First-principles data

We ran RPBE on a single Ru adatom on Cu(100) with Zn in a quarter of its top layer (remark: not checked against measurements; the added element's arrangement is assumed) and found that its lowest-barrier direction's hop activation energy is 0.867 eV and its E_exch, barrier for swapping with a top-layer atom is 0.564 eV.
We ran r2SCAN+rVV10 on an isolated Ag atom on pristine Pnma-NiSi(010) (b < a, c) (remark: this method missed its lab check on barriers; the thin slab distorts; the surface is metastable, as it has a lower form) and found that its lowest-barrier direction's hop activation energy is 0.267 eV and its hopping diffusion barrier along the second easiest direction is 0.757 eV.